Calculated properties

Compound	Symmetry	System	Method	Remark	Result	observed
Zr8Pd	I4/mmm	-	r2SCAN	-	softest optical mode frequency at q = 0 (negative if unstable) -45.44 cm⁻¹	-
CN	Pnnm, no. 58	-1% [010] uniaxial strain	optB88-vdW	-	softest optical mode frequency at q = 0 (negative if unstable) 287.1 cm⁻¹	-
Fe$_5$Ge	P$\bar{3}$m1, no. 164	-	r2SCAN	-	softest optical mode frequency at q = 0 (negative if unstable) 130.5 cm⁻¹	-
Sc$_2$Ru$_4$BCSi$_2$	Amm2, no. 38	constrained to the Sc$_2$Co$_4$BCSi$_2$ lattice	PET-OMat-S (machine-learned potential)	-	softest optical mode frequency at q = 0 (negative if unstable) 81.51 cm⁻¹	-
Al4CO4	Cmc21	+2.25% uniaxial strain along [001]	CHGNet 0.3.0 (machine-learned potential)	-	softest optical mode frequency at q = 0 (negative if unstable) 112.4 cm⁻¹	-
Au$_3$Cu	Pm$\bar{3}$m, no. 221	+2% equibiaxial strain in (110), other strain components zero	PBEsol	-	softest optical mode frequency at q = 0 (negative if unstable) 73.91 cm⁻¹	-
Ga$_4$SbAsBi$_2$	I$\bar{4}$, no. 82	-	MACE-MPA-0 (machine-learned potential)	-	softest optical mode frequency at q = 0 (negative if unstable) 50.39 cm⁻¹	-
chalcopyrite CdSnP$_2$	I$\bar{4}$2d, no. 122	[110]–[001] shear strain: +3%	HISS	-	softest optical mode frequency at q = 0 (negative if unstable) 67.53 cm⁻¹	-
Ba$_2$BiSbO$_6$	R$\bar{3}$, no. 148	-	r2SCAN	-	softest optical mode frequency at q = 0 (negative if unstable) 24.33 cm⁻¹	-
TaTi$_2$Mo$_5$	I4/mmm, no. 139	-	EAM (force field)	-	softest optical mode frequency at q = 0 (negative if unstable) 106.6 cm⁻¹	-
SrCuSeF	P4/nmm, no. 129	+1% [110] uniaxial strain	HISS	-	softest optical mode frequency at q = 0 (negative if unstable) 63.82 cm⁻¹	-
Sc$_2$PbZrO$_6$	R3, no. 146	-	HSE06	-	softest optical mode frequency at q = 0 (negative if unstable) 82.75 cm⁻¹	-
TaIrNi	P6$_3$/mmc, no. 194	-	HISS	-	softest optical mode frequency at q = 0 (negative if unstable) 70.60 cm⁻¹	-
Heusler MnCo$_2$Ge	-	-4.5% equibiaxial strain in (001), other strain components zero	r2SCAN	-	softest optical mode frequency at q = 0 (negative if unstable) 255.1 cm⁻¹	-
HfO$_2$	Pmn2$_1$, no. 31	-	PBEsol	-	softest optical mode frequency at q = 0 (negative if unstable) 116.2 cm⁻¹; average ε$_∞$ 5.112; static refractive index n(0) averaged over directions 2.261	HfO2 (phase not stated): electronic permittivity 4 (refractive index squared), refractive index 2.122 (at 589 nm)
ordered Sc$_{0.5}$Al$_{0.5}$N	P3m1, no. 156	ε$_{biax}$ = -1.6% in the (0001) plane	PBEsol	-	softest optical mode frequency at q = 0 (negative if unstable) 98.12 cm⁻¹; isotropic average of the lattice thermal conductivity tensor at 300 K 64.08 W/(m·K); lattice thermal conductivity κ$_⊥$ (normal to c) at 300 K 78.45 W/(m·K); κ$_L$,c(300 K) 35.36 W/(m·K); average lattice thermal conductivity of the isotopically pure crystal at 300 K 64.12 W/(m·K)	-
LaSeO	I4/mmm, no. 139	-	r2SCAN	-	softest optical mode frequency at q = 0 (negative if unstable) 62.44 cm⁻¹; isotropic average of the lattice thermal conductivity tensor at 300 K 8.358 W/(m·K); lattice thermal conductivity κ$_⊥$ (normal to c) at 300 K 10.62 W/(m·K); κ$_L$,c(300 K) 3.842 W/(m·K); average lattice thermal conductivity of the isotopically pure crystal at 300 K 8.530 W/(m·K)	-
half-Heusler TiIrAs	-	at 8 gigapascals	PBEsol	-	softest optical mode frequency at q = 0 (negative if unstable) 221.9 cm⁻¹	-
ordered Hf$_{0.25}$Zr$_{0.75}$O$_2$	I$\bar{4}$2m, no. 121	-	r2SCAN	-	softest optical mode frequency at q = 0 (negative if unstable) 72.93 cm⁻¹; isotropic average of the lattice thermal conductivity tensor at 300 K 3.596 W/(m·K); lattice thermal conductivity κ$_⊥$ (normal to c) at 300 K 3.883 W/(m·K); κ$_L$,c(300 K) 3.022 W/(m·K); average lattice thermal conductivity of the isotopically pure crystal at 300 K 3.601 W/(m·K)	-
AuGe	P6$_3$/mmc, no. 194	-	vdW-DF3-opt1	-	softest optical mode frequency at q = 0 (negative if unstable) 40.90 cm⁻¹	-
Sr2Sc2O2S3	C2/m	-	PBEsol	-	softest optical mode frequency at q = 0 (negative if unstable) 92.44 cm⁻¹; average ε$_∞$ 5.650; static refractive index n(0) averaged over directions 2.377	-
FePt	P4/nmm, no. 129	-	r2SCAN	doubtful: it relaxed to a cell whose proportions differ from the given one's by over 8%	softest optical mode frequency at q = 0 (negative if unstable) 80.88 cm⁻¹	-
Ag$_2$HgSnS$_4$	I$\bar{4}$2m, no. 121	-1% [001] uniaxial strain	PBEsol	-	softest optical mode frequency at q = 0 (negative if unstable) 26.35 cm⁻¹	-
cubic double perovskite Sr$_2$AlTaO$_6$	-	-1.2% [001] uniaxial strain	PBEsol	-	softest optical mode frequency at q = 0 (negative if unstable) -59.80 cm⁻¹	-
AgGaP$_2$Se$_5$S	P1, no. 1	-	r²SCAN+D3(BJ)	-	softest optical mode frequency at q = 0 (negative if unstable) 34.53 cm⁻¹	-
ZnO2	Pa-3	+1% biaxial strain in the (001) plane	PET-OMat-S (machine-learned potential)	-	softest optical mode frequency at q = 0 (negative if unstable) 116.3 cm⁻¹	-
La$_4$N$_2$O$_3$	C2/m, no. 12	-	MACE-MPA-0 (machine-learned potential)	-	softest optical mode frequency at q = 0 (negative if unstable) 58.96 cm⁻¹	-
La$_2$AlTe	Cmcm, no. 63	-	r2SCAN	-	softest optical mode frequency at q = 0 (negative if unstable) 39.63 cm⁻¹	-
Cd2Zn4S3Se3	P3m1	-	r2SCAN	-	softest optical mode frequency at q = 0 (negative if unstable) 27.58 cm⁻¹	-
AgZrPO$_5$	C2/c, no. 15	-	r2SCAN	-	softest optical mode frequency at q = 0 (negative if unstable) 34.07 cm⁻¹; average ε$_∞$ 3.656; static refractive index n(0) averaged over directions 1.912	-
Zr$_4$AlN$_3$	Pm$\bar{3}$m, no. 221	-	HSE06	-	softest optical mode frequency at q = 0 (negative if unstable) 110.8 cm⁻¹	-
Na$_3$BiS$_4$	I$\bar{4}$2m, no. 121	constrained to the Ag$_3$BiS$_4$ lattice	PET-MAD-S 1.6 (machine-learned potential)	-	softest optical mode frequency at q = 0 (negative if unstable) -54.14 cm⁻¹	-